PET-OMat-S (machine-learned potential) predicts that a vanadium-on-molybdenum substitution in W2MoAl in No. 40 (1 out of 8) has a ΔE_sub of -0.06 eV.